DFT results

compound  symmetry  method  remark  density of states within about 0.4 eV of the Fermi energy [states/eV per atom]
ordered Ta0.4Nb0.6N  P-6m2  r2SCAN+SOC  -  0.072
ordered In0.8Ga0.2Sb  R3m  r2SCAN  doubtful  0.021